Simulation summary

crystal	case	functional	remark	result
gaseous TiI3⁻	anion of: titanium triiodide	ωB97M-V//ωB97X-D3(BJ)	-	2S+1 (ground state) 3
gaseous Ir(CH3)Cl2	-	ωB97M-V//ωB97X-D3(BJ)	-	multiplicity of the electronic ground state 3
gaseous GaH2(NMe3)⁻	anion of: dihydrido(trimethylamine)gallium	ωB97M-V//ωB97X-D3(BJ)	-	2S+1 (ground state) 1
gaseous Mo(C2H4)⁻	anion of: (ethylene)molybdenum	ωB97M-V//ωB97X-D3(BJ)	a ground state's spin is unsure; spin-contaminated	2S+1 (ground state) 4
gaseous Zr(NH2)3⁻	anion of: triamidozirconium	ωB97M-V//ωB97X-D3(BJ)	-	2S+1 (ground state) 1
gaseous AlMe(NH2)⁻	anion of: amido(methyl)aluminium	ωB97M-V//ωB97X-D3(BJ)	-	2S+1 (ground state) 1
gaseous Rh(EtCp)2	name: bis(ethylcyclopentadienyl)rhodium	ωB97M-V//ωB97X-D3(BJ)	-	2S+1 (ground state) 2
gaseous InMe(AsH3)	name: (arsine)(methyl)indium	ωB97M-V//ωB97X-D3(BJ)	-	2S+1 (ground state) 1
gaseous Ga(dmap)	dmap: 1-dimethylamino-2-propoxo	ωB97M-V//PBE0-D3(BJ)	-	ground-state 2S+1 1
gaseous Zr(MeCp)(OMe)	name: methoxo(methylcyclopentadienyl)zirconium	ωB97M-V//ωB97X-D3(BJ)	-	2S+1 (ground state) 3
gaseous Mn(dmae)2	dmae: 2-dimethylaminoethoxo	ωB97M-V//PBE0-D3(BJ)	-	ground-state 2S+1 6
gaseous Ge(OEt)⁻	anion of: ethoxogermanium	ωB97M-V//ωB97X-D3(BJ)	-	2S+1 (ground state) 3